First-principles data

According to HSE06 hybrid DFT, hexagonal CuKTe (P6_3/mmc) has a calculated band gap Eg of 1.7 eV.
At the HSE06 hybrid DFT level, trigonal P2Sr2Th (P-3m1) shows a calculated band gap Eg of 0.0 eV.
According to HSE06 hybrid DFT, tetragonal BeCu2S2 (P4_12_12) has a calculated band gap Eg of 2.1 eV.
According to r2SCAN+rVV10, ZrVP (Pnma) has a calculated band gap Eg of 0.0 eV.
According to HSE06 hybrid DFT, orthorhombic Er2S2Te (Immm) (remark: 4f levels left out) has a calculated band gap Eg of 2.5 eV.
At the HSE06 hybrid DFT level, trigonal N4Si2Zr (P-3m1) shows a calculated band gap Eg of 1.9 eV.
According to HSE06 hybrid DFT, BaYCuPo3 (Cmcm) has a calculated band gap Eg of 1.0 eV.
At the HSE06 hybrid DFT level, orthorhombic F6HgPb2 (Immm) shows a calculated band gap Eg of 4.2 eV.